Simulation summary

At the sX-LDA level, CdMgLi2Sb2 (P-4m2) shows a me* of 0.13 m₀.
According to N12, C7H8Te (P2_1) (remark: doubtful) has a me* of 2.62 m₀.
At the r2SCAN level, HfS2 (Pca2_1) shows a me* of 0.82 m₀.
At the r2SCAN+D3(BJ) level, C17H22B10 (P-1) (remark: doubtful: the cell isn't fully relaxed) shows a me* of 5.72 m₀.
According to PBEsol, V2ZnCaO7 (C2) (remark: doubtful) has a me* of 1.99 m₀.
According to r2SCAN, akimotoite (MgSiO3) (R-3) (-4.5% uniaxial strain along [1-100]) has a me* of 0.41 m₀.
According to r2SCAN+rVV10, orthorhombic PbCsBr3 ((010) plane strained biaxially by -1.5%) has a me* of 0.70 m₀.
At the r2SCAN-L level, AgTaO3 (C2/m) (at 1.5 GPa) shows a me* of 0.53 m₀.
At the M11-L level, LiZnAs (P63mc) shows a me* of 0.22 m₀.
At the EV93 level, Al4SSe5 (C2/m) shows a me* of 0.20 m₀.
At the AK13 level, BiBa (P-6m2) shows a me* of 0.14 m₀.
According to r2SCAN+D3(BJ)-ATM, N-Nb2O5 ((001) plane strained biaxially by -3.6%) (remark: doubtful: the cell isn't fully relaxed) has a me* of 0.87 m₀. When unstrained Nb2O5 (phase not stated) is measured, the electron mass is 3 m_e (density-of-states).
According to r2SCAN, Zn2CdBeTeSe3 (Pm) has a me* of 0.13 m₀.
At the r2SCAN level, GeTiO3 (P4mm) (under 4 GPa pressure) (remark: doubtful) shows a me* of 1.14 m₀.
According to HSE06, In2Zn3Se6 (R3) (+2.25% [11-20] uniaxial strain, lateral dimensions fixed) has a me* of 0.15 m₀.
According to r2SCAN, Fr2AsOF5 (I4mm) (-2.4% [110] uniaxial strain, lateral dimensions fixed) has a me* of 0.66 m₀.